DFT results

[evGW0@r2SCAN] GaAlTe3 in Cc, monoclinic: computed band gap = 1.76 eV